First-principles data

SevenNet-0 (machine-learned potential) run on KGdPdO3 (space group C2/m), Vac_O (q = 0) defect (next to 1 Pd), 36-atom cell, from the pure elements finished: E_form = 2.65 eV
HSE06 hybrid DFT run on LaIrRhSb2 (space group P4/nmm), neutral Sb vacancy (4-fold site), 30-atom cell, from the pure elements (remark: doubtful: it includes the strain energy of another functional's geometry) finished: E_form = 2.80 eV
HSE06 hybrid DFT run on Sr2AgGa3Ge4 (space group P-4m2), Vac_Ga (q = 0) defect (5-fold site), 30-atom cell, from the pure elements (remark: doubtful: it includes the strain energy of another functional's geometry) finished: E_form = 0.64 eV
optB88-vdW run on CdZn2SeTe2 (space group C222), neutral Se-on-Te antisite, 24-atom cell, from the pure elements (remark: doubtful: it includes the strain energy of another functional's geometry) finished: E_form = -0.58 eV
HSE06 hybrid DFT run on NaAgO (space group Cmme), Vac_Na (q = 0) defect, 24-atom cell, from the pure elements (remark: doubtful: it includes the strain energy of another functional's geometry) finished: E_form = 3.05 eV
r2SCAN meta-GGA run on CaInN (space group P4/nmm), Vac_N (q = 0) defect, 24-atom cell, from the pure elements finished: E_form = 0.53 eV
SG4 run on Ti2CF2 (space group P-3m1), Vac_C (q = 0) defect, 35-atom cell, from the pure elements (remark: doubtful: it includes the strain energy of another functional's geometry) finished: E_form = 3.10 eV
GGA-PBEsol run on La2AuGa7 (space group P-4m2), Vac_Ga (q = 0) defect (site 1 of 5), 30-atom cell, from the pure elements finished: E_form = 0.74 eV
r²SCAN+SOC run on BaAuAl6 (space group P4/mmm), Vac_Al (q = 0) defect (9-fold site), 32-atom cell, from the pure elements finished: E_form = 1.58 eV
GGA-PBEsol run on ZnAl2Se3Te (space group P1), Vac_Te (q = 0) defect, 35-atom cell, from the pure elements finished: E_form = 2.50 eV
SevenNet-l3i5 (machine-learned potential) run on PtAgBi2O6 (space group R3), neutral H interstitial, 30-atom cell, from the pure elements finished: E_form = -1.13 eV
HSE06 hybrid DFT run on ordered Ta2.5Nb0.5Rh (space group P-4m2), Ta_Rh (q = 0) defect, 32-atom cell, from the pure elements (remark: doubtful: it includes the strain energy of another functional's geometry) finished: E_form = 1.57 eV
vdW-DF-cx run on In4GaAs5 (space group I-4), neutral As vacancy (next to 4 In), 40-atom cell, from the pure elements (remark: doubtful: it includes the strain energy of another functional's geometry) finished: E_form = 2.27 eV
r2SCAN meta-GGA run on MgVF6 (space group R-3), neutral F interstitial, 32-atom cell, from the pure elements (remark: doubtful: the run may have ended in a false, metastable or unconverged electronic or spin state) finished: E_form = -1.20 eV
GGA-PBEsol run on MgVPd14 (space group P4/mmm), Mg_Pd (q = 0) defect (site 1 of 5), 32-atom cell, from the pure elements finished: E_form = -1.55 eV
BEEF-vdW run on TiWP2 (space group P-3m1), neutral Ti-on-W antisite, 36-atom cell, from the pure elements finished: E_form = -1.39 eV
LAK run on CaLa3Pt2 (space group Pmc21), neutral Ca-on-Pt antisite (next to 2 Ca and 5 La), 24-atom cell, from the pure elements (remark: doubtful: it includes the strain energy of another functional's geometry) finished: E_form = 5.08 eV
HSE06 hybrid DFT run on Mg3Zr (space group P4/mmm), Kr_i (q = 0) defect, 48-atom cell, Zr-rich (remark: doubtful: it includes the strain energy of another functional's geometry) finished: E_form = 6.39 eV
PET-OMat-S (machine-learned potential) run on Ti2CoCu3Al2 (space group Pm), Co_Cu (q = 0) defect (next to 3 Al, 2 Co, 2 Cu and 2 Ti), 32-atom cell, from the pure elements finished: E_form = -0.13 eV
HSE06 hybrid DFT run on Tl3OAt (space group P6_3/mmc), At_i (q = 0) defect, 30-atom cell, from the pure elements (remark: doubtful: it includes the strain energy of another functional's geometry) finished: E_form = 1.60 eV
OFR2 run on Ru2NiAgAl6 (space group Amm2), Ni_Ru (q = 0) defect (next to 9 Al, 1 Ni and 4 Ru), 30-atom cell, from the pure elements (remark: doubtful: it includes the strain energy of another functional's geometry) finished: E_form = 1.05 eV
HSE06 hybrid DFT run on RbLiCrO4 (space group P31c), neutral Cr vacancy, 42-atom cell, from the pure elements (remark: doubtful: it includes the strain energy of another functional's geometry) finished: E_form = 14.56 eV
HSE06 hybrid DFT run on InAl2N3 (space group R3), neutral Al-on-In antisite (site 2 of 2), 24-atom cell, from the pure elements (remark: doubtful: it includes the strain energy of another functional's geometry) finished: E_form = -3.45 eV
r²SCAN+rVV10 run on Ni6AlTe2 (space group Cm), Te_i (q = 0) defect, 36-atom cell, from the pure elements (remark: doubtful: it includes the strain energy of another functional's geometry) finished: E_form = 2.38 eV
GGA-PBEsol run on Ti2ZnSb3 (space group P-4m2), Vac_Sb (q = 0) defect (5-fold site), 24-atom cell, from the pure elements finished: E_form = 2.84 eV
r2SCAN meta-GGA run on VZn3Ga3 (space group R-3m), Va_V (q = 0) defect, 28-atom cell, from the pure elements finished: E_form = 2.41 eV
PET-OMAD-S (machine-learned potential) run on La2Cu3AuAs4 (space group P-4m2), Vac_La (q = 0) defect, 40-atom cell, from the pure elements finished: E_form = 3.35 eV
rev-vdW-DF2 run on Y4RuIr2 (space group R-3m), neutral H interstitial, 28-atom cell, from the pure elements (remark: doubtful: it includes the strain energy of another functional's geometry) finished: E_form = -0.62 eV
HSE06 hybrid DFT run on Ca4NBiSe (space group Cmcm), Vac_Ca (q = 0) defect (site 3 of 3), 28-atom cell, from the pure elements (remark: doubtful: it includes the strain energy of another functional's geometry) finished: E_form = 4.58 eV
GGA-PBEsol run on Sc4RuRh2Sn (space group R-3m), Vac_Sc (q = 0) defect (11-fold site), 32-atom cell, from the pure elements finished: E_form = 2.28 eV
r2SCAN meta-GGA run on YbBi2O4I (space group P4/mmm), I_Yb (q = 0) defect, 32-atom cell, from the pure elements (remark: doubtful) finished: E_form = 10.21 eV
HSE06 hybrid DFT run on In4AsSb3 (space group Pmm2), neutral H interstitial, 32-atom cell, from the pure elements (remark: doubtful: it includes the strain energy of another functional's geometry) finished: E_form = 1.14 eV